{"compound": "orthorhombic Mg₃Cu₄Ga₄", "space_group": "Immm", "method": "DFT (r2SCAN)", "Cu 3d partial density of states at the Fermi level per eV per Cu atom": 0.068, "Ga 4s partial density of states at the Fermi level per eV per Ga atom": 0.077, "Ga 4p partial density of states at the Fermi level per eV per Ga atom": 0.38}